Crystal, Symmetry, System, Functional, Result
DyAl3C3, "Pnma, #62", -, r2SCAN+rVV10, bulk modulus K 170 GPa
Co4Si2BP, P1, -, r²SCAN, net magnetization 0.00 Bohr magnetons per atom
Ba8Bi8AuCl39, "P2, #3", -, HSEsol, calculated band gap including spin-orbit coupling 1.45 eV; volumetric mass density 3.65 g cm⁻³; decomposition energy ΔEd (compound minus competing phases) 107 meV atom⁻¹
CaYO2, "P4/mmm, #123", -, r2SCAN+rVV10, volumetric mass density 4.94 g cm⁻³; decomposition energy ΔEd (compound minus competing phases) 110 meV atom⁻¹; cohesive energy Ec 6.23 eV atom⁻¹; N(EF) 0.22 per eV per atom
In17RuWMo2O36, "P1, #1", -, r²SCAN, ΔHf -1.83 eV atom⁻¹
Ca2Ta4C5, P-3m1, -, r²SCAN, volumetric mass density 9.53 g cm⁻³; decomposition energy ΔEd (compound minus competing phases) 82 meV atom⁻¹; cohesive energy Ec 7.20 eV atom⁻¹; N(EF) 0.41 per eV per atom
PbLaBiO6, P312, element: O, r²SCAN, formation energy of a surface O vacancy -0.44 eV
AlTi4N4, "P63/mmc, #194", -, r²SCAN, ΔHf -1.73 eV atom⁻¹